1. RuPdSi (space group F-43m, cubic): PET-OMAD-S (machine-learned potential) aggregate compressional wave velocity VP 5.785 km s⁻¹, polycrystalline shear wave velocity 2.677 km s⁻¹, Debye temperature from elastic constants 367.8 K
2. Ba2Rh2Si3Ge3 (space group C2, monoclinic): PET-OMAD-S (machine-learned potential) V/N 19.8 Å³/atom